DD-r²SCAN predicts that Os on Ga's site in wurtzite GaN (P63mc) (net spin 2 μB at charge +3 and 1 μB at charge +2) (remark: such values missed their lab check) has an E_rel (q = +3, from the q = +2 geometry) of 0.57 eV, a S (q = +3, from the q = +2 geometry) of 14, an effective phonon frequency ħΩ for charge state +3 in the +3/+2 configuration coordinate diagram of 35 meV, an E_rel (q = +2, from the q = +3 geometry) of 0.55 eV, a S (q = +2, from the q = +3 geometry) of 13 and an effective phonon frequency ħΩ for charge state +2 in the +3/+2 configuration coordinate diagram of 35 meV.
DD-r²SCAN predicts that a W_Hf center in baddeleyite-type HfO₂ (μ_tot(q = +2) = 0 μB, μ_tot(q = +1) = 1 μB) (remark: such values missed their lab check) has an E_rel (q = +2, from the q = +1 geometry) of 0.94 eV, a S (q = +2, from the q = +1 geometry) of 17, an effective phonon frequency ħΩ for charge state +2 in the +2/+1 configuration coordinate diagram of 47 meV, an E_rel (q = +1, from the q = +2 geometry) of 0.98 eV, a S (q = +1, from the q = +2 geometry) of 18 and an effective phonon frequency ħΩ for charge state +1 in the +2/+1 configuration coordinate diagram of 47 meV.